Computed values

Task: estimate the rev-vdW-DF2 result for dissociation of adsorbed SiCl$_3$CH$_2$CHCH$_2$ into SiCl$_2$CH$_2$CHCH$_2$* and Cl* on Si-terminated CoSi$_2$(111) (remark: this method missed its lab check).
Answer: activation barrier from the adsorbed reactant 0.95 eV and energy of the transition state relative to the gas-phase reactant 0.29 eV

Task: estimate the ωB97M-V/SMD//B3LYP-D4 with no outer waters and a literature proton hydration energy result for the aqueous equilibrium [Pb(NH2OH)(H2O)5]²⁺ ⇌ [Pb(NH2OH)(OH)(H2O)4]⁺ + H⁺ (ligand, in any protonation state: hydroxylamine) (remark: this method missed its lab check; the method's mean absolute error on like measurements is 4.1 log units).
Answer: pKa at 25 °C 5.6 and standard Gibbs energy of reaction at 25 °C 32.1 kJ/mol

Q: What does transition-state theory on HSE06-D3(BJ)//r2SCAN+rVV10 give for the reaction [C4H7O2]* + HfCp(NMe2)3 → NMe2* + [C4H7O2]Hf(C5H5)(NMe2)2 (HfCp(NMe2)3 = (cyclopentadienyl)tris(dimethylamido)hafnium) at a full inhibitor layer of butanoic acid (bound by nPrCOOH + OH* → C4H7O2* + H2O; 3.4 per nm²) on amorphous SiO$_2$ with 4.1×10¹⁴ OH/cm² (1.45 nm² cell, gas at 10 Pa) (remark: not checked against measurements; from a constrained structure, not a true saddle; one patch of a glass that a learned potential made; the slab has a lower form; with estimated vibrations)?
A: The log10 of the rate constant of the reaction from the adsorbed state in s⁻¹ (250 °C) is -13.5.

Task: estimate the r2SCAN meta-GGA result for the Mg-doped (10$\bar{1}$1)[1$\bar{2}$10] symmetric tilt GB in hcp Ru (substituting on the most compressed Ru site, one solute atom per 0.66 nm²) (remark: this method missed its lab check).
Answer: segregation energy from a substitutional site in bulk Ru (negative if bound) -0.30 eV

Task: estimate the HSE06 hybrid DFT result for Al$_{0.67}$Sc$_{0.33}$N (wurtzite), Mg content 4.17% and Ti content 4.17% of cation sites (stress-free, one quasi-random Al28Sc16Ti2Mg2N48 cell) (remark: the same calculation in r2SCAN+rVV10 missed its lab check).
Answer: optical permittivity perpendicular to c 4.86 and optical permittivity along c 5.14

Task: estimate the RPBE//rev-vdW-DF2 result for atomic H adsorbed on Rh(111) precovered with 6.0 CH3C per nm² (1.01 nm² cell) (remark: the same calculation in rev-vdW-DF2 missed its lab check on clean surfaces).
Answer: formation energy (against H2(g)) -0.34 eV and change in adsorption energy from the clean surface (positive if weaker) 0.04 eV

Task: estimate the r2SCAN ΔSCF on r2SCAN+rVV10 geometries result for a surface O atom (bonded to H and 2 Ga; 0.4 Å below the adsorbate-free surface's top heavy atom) beside reacted H2S (split into SH (on Zn) and H (on O)) on bare amorphous InGaZnO4 (coverage 0.86 per nm²) (remark: its lab check passed, but had no case like this; one small patch, and a learned potential made the glass; other products may be lower).
Answer: core-level O 1s binding energy (from the vacuum level of the adsorbate-free surface, calibrated to one measured line) 539.32 eV, core-level O 1s binding-energy shift (relative to the substrate's own line) 3.29 eV, initial-state part of the O 1s shift (relative to the substrate's own line) 2.08 eV and final-state (screening) part of the O 1s shift (relative to the substrate's own line) 1.21 eV

Q: What does r2SCAN+rVV10 give for the 5-cation-layer free-standing R3 HfO$_2$(111) slab (indexed on a 5.1 × 5.1 × 5.1 Å cell, in-plane lattice relaxed, with areas as cut, bare, faces named by its polarization as cut) (remark: this method missed its lab check; the film left that phase as it relaxed, and what it became depends on the search)?
A: The change from the bulk in the spacing between cation layers 1 and 2 (counted from the polarization's positive face) is -1.1 %, the change from the bulk in the spacing between cation layers 2 and 3 (counted from the polarization's positive face) is -0.7 %, the change from the bulk in the spacing between cation layers 3 and 4 (counted from the polarization's positive face) is -0.7 % and the change from the bulk in the spacing between cation layers 4 and 5 (counted from the polarization's positive face) is -1.1 %.

Q: What does r2SCAN-D4//ωB97X-D3(BJ) give for the gas-phase dissociative ionization e⁻ + Zr(SiMe3)Cl3 → Zr(SiMe3)Cl2⁺ (rearranged) + Cl + 2 e⁻ (remark: not checked against measurements)?
A: The thermochemical threshold energy at 0 K is 11.40 eV.

Q: What does RPBE ΔSCF on r2SCAN+rVV10 geometries give for a C atom (in C6H6N; bonded to H and 2 C; one of 2 alike) of the adsorbed product of the step aniline → NHPh* + H* (aniline dissociates at a bond to H) on bare Co(0001) surface (coverage 1.19 per nm²) (remark: not checked against measurements; the product may have lower forms)?
A: The core-level C 1s binding-energy shift (relative to C bonded to H and 2 C in gaseous aniline, 1.39 and 1.40 Å from its heavy neighbours, after adding the adsorbate-free surface's work function) is -0.40 eV.

Q: What does scalar-relativistic r2SCAN give for the Cu + Hg system (two neutral atoms in free space) (lowest electronic state found, the interaction energy over the bare nuclei's repulsion) (remark: not checked against measurements)?
A: The screening function (1.4 Å apart) is 0.00130, the screening function (1.5 Å apart) is 0.000877, the screening function (1.6 Å apart) is 0.000578, the screening function (1.8 Å apart) is 0.000223, the screening function (2 Å apart) is 5.7e-05 and the screening function (2.2 Å apart) is -1.52e-05.

Q: What does rev-vdW-DF2 give for tBuOH adsorbed on TiN(111), with a full layer of NH in the places of the next N (coverage 1.08 per nm², intact) (remark: not checked against measurements; an idealized termination)?
A: The adsorption energy (negative if bound) is -0.47 eV.